Calculations on (2,4-dimethylpentadienyl)(ethylcyclopentadienyl)ruthenium adsorbed on hydroxylated anatase TiO2(001), with 4.7 terminal OH per nm² (non-dissociative adsorption, θ = 0.78 nm⁻²) with r²SCAN+rVV10 (remark: the real surface's reconstruction is left out) yield a shortest bond from adsorbate Ru to surface H of 2.30 Å and a largest change in Ru-C bond length on adsorption of 0.060 Å.